Sc2GeS (space group R-3m) | DFT-PBEsol | C13: 68.09 GPa | C33: 147.9 GPa | C44: 77.93 GPa | polarization-averaged intraband plasma energy: 2.983 eV | intraband plasma frequency ωp (E ∥ ab): 3.225 eV | unscreened plasma frequency along c: 2.428 eV
ScCuSSe (space group P3m1) | DFT-PBEsol | C13: 61.69 GPa | C33: 131.2 GPa | C44: 25.45 GPa | Poisson's ratio (Voigt–Reuss–Hill average): 0.341 | longitudinal sound speed in the polycrystalline material: 5.202 km/s | aggregate shear-wave velocity VS: 2.558 km/s
intermetallic Fe4Ag5 (space group I4/mmm) | DFT-PBEsol | C13: 119.9 GPa | C33: 163.1 GPa | C44: 70.23 GPa | highest spin magnetic moment among all atomic sites: 2.579 Bohr magnetons | Poisson's ratio (Voigt–Reuss–Hill average): 0.348 | longitudinal sound speed in the polycrystalline material: 4.441 km/s
ordered Cs0.5K0.5MgSb0.25P0.75 (space group I4mm) | DFT-PBEsol | C13: 13.68 GPa | C33: 25.31 GPa | C44: 9.40 GPa | Poisson's ratio (Voigt–Reuss–Hill average): 0.233 | longitudinal sound speed in the polycrystalline material: 3.656 km/s | aggregate shear-wave velocity VS: 2.158 km/s
intermetallic WRuCu2 (space group I4/mmm) | DFT-PBEsol | C13: 192.8 GPa | C33: 296.8 GPa | C44: 138.1 GPa | polarization-averaged intraband plasma energy: 5.726 eV | intraband plasma frequency ωp (E ∥ ab): 6.492 eV | unscreened plasma frequency along c: 3.751 eV
GaAlPSb (space group P-4m2) | DFT-PBEsol | C13: 48.58 GPa | C33: 101.9 GPa | C44: 45.91 GPa | Poisson's ratio (Voigt–Reuss–Hill average): 0.263 | empirically estimated Vickers hardness: 5.643 GPa | longitudinal sound speed in the polycrystalline material: 5.222 km/s
cesium beryllium arsenide CsBe4As3 (space group P4/mmm) | DFT-PBEsol | C13: 24.13 GPa | C33: 76.51 GPa | C44: 34.65 GPa | Poisson's ratio (Voigt–Reuss–Hill average): 0.205 | longitudinal sound speed in the polycrystalline material: 4.683 km/s | aggregate shear-wave velocity VS: 2.851 km/s
intermetallic Ag2CoSn (space group P63/mmc) | DFT-PBEsol | C13: 69.21 GPa | C33: 191.4 GPa | C44: 29.75 GPa | Poisson's ratio (Voigt–Reuss–Hill average): 0.356 | longitudinal sound speed in the polycrystalline material: 4.205 km/s | aggregate shear-wave velocity VS: 1.986 km/s